Calculated properties

r2SCAN+rVV10 gives Al2VSe2S2 (P-3m1) a shear elastic modulus of 23 GPa and an elastic modulus of 58 GPa.

r2SCAN+D4 gives Zr2AsTe2 (R-3m) a shear elastic modulus of 26 GPa and an elastic modulus of 63 GPa.

r2SCAN+U+rVV10 predicts that MoOF3 (Imm2) has a shear elastic modulus of 32 GPa and an elastic modulus of 76 GPa.

r2SCAN+rVV10 predicts that B2 AgCd has a shear elastic modulus of 22.3 GPa and an elastic modulus of 62.1 GPa.